Calculated properties

When m-phase ZrO2 (P21/c) containing gallium at 3.12% and tantalum at 3.12% of all cations (fully relaxed, single Zr30GaTaO64 SQS) is calculated with DFT-LDA (remark: not checked against measurements), the shortest pseudocubic lattice parameter is 5.073 angstrom, the middle pseudocubic lattice parameter is 5.161 angstrom and the longest pseudocubic lattice parameter is 5.239 angstrom.
We ran HSE on interstitial O in a non-crystalline In-Ga-Zn mixed oxide (In:Ga:Zn = 2:1:3 by moles of metal) (at a site where it rests at charge 0 as a peroxide ion, with O bonded to Zn at 1.95 Å, Zn at 2.13 Å, In at 2.24 Å, and O bonded to Zn at 2.02 Å, Ga at 2.16 Å, Zn at 2.47 Å, Fermi level at the conduction band minimum, against ½O2) (remark: a learned potential made the glass; not checked against measurements, and a related check on crystals missed; one site in one model) and found that its ΔE_f (charge 0) is 0.82 eV.
When the gas-phase dissociative ionization e⁻ + (SiMe2O)3 → C6H17O3Si3 (SMILES [CH2][Si]1(C)O[Si](C)(C)O[Si](C)(C)O1) + H⁺ + 2 e⁻ (parent molecule: hexamethylcyclotrisiloxane) is calculated with r²SCAN-D4//ωB97X-D3(BJ) (remark: not checked against measurements), the reaction threshold energy from thermochemistry at 0 K is 17.75 eV.
We ran HSE on an O vacancy with added H near the interface of amorphous Al2O3 on amorphous InGaZnO4 (0.4 Å into the amorphous Al2O3 from interface 2) (remark: one site in one model; includes a wider rearrangement of the stack; an unsure charge correction; a lower structure may be missing; the passivant doesn't stay bonded at the defect; not checked against measurements) and found that its binding energy of H relative to a free H atom (positive if bound), charge state +2 before and after binding is 1.76 eV, its E_b(H) at E_F = E_V of a-InGaZnO4 (vs. free H atom, E_b > 0 means bound) is 6.00 eV, its hydrogen binding energy (positive when bound, relative to the free atom) for a midgap Fermi level in amorphous InGaZnO4 is 4.68 eV and its hydrogen binding energy (positive when bound, relative to the free atom) for E_F at the bottom of the conduction band of amorphous InGaZnO4 is 3.37 eV.
We ran GGA-PBEsol on tetragonal (P42/nmc) ZrO2 with Nd on 6.25% of the cation sites and compensating vacancies on 1.56% of the O sites (clamped to the polar phase's (111) plane at 0% biaxial strain, in its own lowest orientation, one quasi-random Zr30Nd2O63 cell) (remark: not checked against measurements; the tetragonal cell is distorted, and is tetragonal only on average) and found that its shortest pseudocubic lattice parameter is 5.102 angstrom, its middle pseudocubic lattice parameter is 5.128 angstrom and its longest pseudocubic lattice parameter is 5.182 angstrom.
We ran LAK on r²SCAN geometries on an O atom (bonded to 2 In and 1 Ga at 1.92 to 2.13 Å) in a-InGaZnO4 (cooling rate 270 K/ps) (defect-free, melt-quenched sample 7) (remark: such values missed their lab check; a learned potential made the glass) and found that its oxygen-17 quadrupolar coupling C_Q is 5.36 MHz.
We ran PBEsol ΔSCF on r²SCAN+rVV10 geometries on a surface O atom (bonded to 3 Ru, and to Hf of the adsorbate; 0.2 Å above the adsorbate-free surface's top heavy atom) beside reacted HfCp2Me2 (split into C11H13Hf (on O) and CH3 (on Ru)) on Ru(0001) with one hcp-bound O atom per four top-layer Ru atoms (2×2 periodicity) (0.99 nm⁻² coverage) (remark: its lab check passed, but had no case like this; other products may be lower) and found that its BE(O 1s) relative to the Fermi edge with single-line experimental calibration is 530.91 eV.
We ran LC-ωPBE-D3(BJ)/SMD//B3LYP-D4 on the hydrolysis of the Si-Si bond in Si(SiH3)(OH)2-SiH3 (a cluster model of silicon) in aqueous solution (microsolvated by 3 additional waters, in pure water, direct adduct-free channel) (remark: this method missed its lab check; the change with temperature is unreliable) and found that its log10 of the reaction rate per bond in 1/s from the Eyring equation for pure water at 80 °C is -3.5 and its log10 of the reaction rate per bond in 1/s from the Eyring equation for pure water at 160 °C is -2.1.